First-principles data

When Ca2CrMoO8 (I-4m2) is calculated with PET-OMAD-S (machine-learned potential), the cell volume per atom is 14.1 Å³ per atom. We ran DFT-PBEsol on Ba6BiSb2Br3 (C2/m) (remark: doubtful) and found that its static εr is 16.7. We ran HISS on the Ti-W compound Ti3W2 (R-3m) and found that its computed band gap is 0.00 eV. When PtSnTe3S (P3m1) (-1% uniaxial strain along [11-20]) is calculated with rVV10, the lowest optical phonon frequency at Γ (imaginary shown as negative) is 31.59 cm⁻¹. We ran MS2 on niobium oxide (NbO) (Pm-3m) (+0.5% axial strain in the [111] direction) and found that its N(E) within ~0.2 eV of EF is 0.356 states/eV per atom, its strain energy is 0.249 meV atom⁻¹ and its tension-positive uniaxial stress is 1.503 GPa. When Cd2SSe (I41/amd) is calculated with DFT-HSE06, the computed band gap is 0.65 eV. We ran HISS on MgCd4SeTe4 (Imm2) and found that its computed band gap is 2.03 eV. We ran DFT-HSE06 on iron zirconium silicide (Fe4ZrSi3) (P4/mmm) and found that its cell volume per atom is 11.3 Å³ per atom.